Computed values

Within Eliashberg theory (on r2SCAN's linear response, with PBEsol's spin-orbit correction), Zr6Ti2Re (space group C2/m) (spin-orbit: if heavy) is found to have a ξ_clean of 14 nm, a relative spread of the superconducting gap over the Fermi surface (r2SCAN, with any SOC correction) of 37 % and a product λ⟨ω²⟩ of EPC constant and mean square phonon frequency in r2SCAN, with any SOC correction of 259 meV².